Simulation summary

## α-cristobalite SiO2(101) with 4.9 single silanols per nm², V atom (in Cl3V; bonded to 3 Cl, and to 2 O of the surface) of the adsorbed product of the step O-H* + VCl4 → O-VCl3* + HCl, coverage 0.61 per nm²
HSE06 ΔSCF on r²SCAN+rVV10 geometries results
remark: its lab check passed, but had no case like this; its calibration, in a metal, may not carry over; the product may have lower forms; less sure, as electrons probably drifted into a level that the hole pulls down; about the mean of a spin-split line; less sure for a transition metal in a compound
V 2p3/2 BE (vs. E$_{vac}$ of the adsorbate-free surface, one-point calibration to experiment): 522.55 eV